First-principles data

| Formula | Symmetry | System | Functional | Result |
|---|---|---|---|---|
| La2Sc2BiSb | I4mm | - | PBEsol | bulk elastic modulus 65 GPa |
| Rb₂NaInF₆ | No. 225 | neutral interstitial fluorine, 30-atom host supercell | r2SCAN+D3(BJ)-ATM | calculated widest DOS gap near the Fermi level EF 4.561 eV; calculated E_gap (HOMO-LUMO) 1.772 eV |
| Sc₂Ti₂Sn₂O | No. 139 | neutral oxygen vacancy, 35-atom host supercell | r2SCAN+D3(BJ)-ATM | density of electronic states g(E) within roughly 0.4 eV on either side of the Fermi level 0.871 states/eV per atom |
| Sr₃Pd₇Si₂ | No. 12 | neutral silicon vacancy, 36-atom host supercell | PBEsol | density of electronic states g(E) within roughly 0.4 eV on either side of the Fermi level 0.370 states/eV per atom |
| BaAgSbSe₃ | No. 11 | - | PET-OMat-S+D3(BJ) (machine-learned potential) | mean atomic volume 27.0 Å³ per atom |
| Ag₂CdSiS₃Se | No. 8 | (010) facet, 15.7 Å thin film | HSE06 | E_vac − E_CBM 4.26 eV |
| α-MoO₃ | - | germanium at the molybdenum position, with 25% germanium | rVV10 | total spin magnetic moment of the cell 2 Bohr magnetons; maximum site-projected spin moment 0.926 Bohr magnetons |
| Sc₈Sn₃GeN₂ | No. 38 | - | PET-MAD-S 1.6 (machine-learned potential) | shear modulus (VRH average) 50.67 GPa; isotropic Young's modulus in the Voigt–Reuss–Hill (VRH) scheme 126.5 GPa; maximum zone-centre vibrational frequency of the computational cell 537.0 cm-1; mixing enthalpy with respect to I4/mmm Sc₄Sn₂N and I4/mmm Sc₄Ge₂N 11.60 meV per atom; Poisson's ratio from the Hill-averaged bulk and shear moduli 0.248; polycrystalline longitudinal sound velocity 5.569 km/s |
| ordered MgZr₀.₅Ti₀.₅ | - | (110)-oriented slab, roughly 8 Å in thickness, outermost Mg sites occupied by Ag | PBEsol | net spin moment 0.12 Bohr magnetons per atom |
| VCr₄Al | No. 123 | (101) facet, 8.2 Å thin film | SevenNet-l3i5 (machine-learned potential) | surface energy γ 3.08 J/m^2 |
| MgCdZn3Te5 | Cm | (010) surface, 4.4 Å film | HSE06 | calculated direct band gap 3.178 eV |
| SrLaCuTe₃ | No. 11 | (010) facet, 4.4 Å thin film | HSE06 | mean distance to the closest neighbouring atom 2.848 Å; film thickness t from the outermost nuclear positions 3.745 Å; shortest interatomic distance 2.567 Å |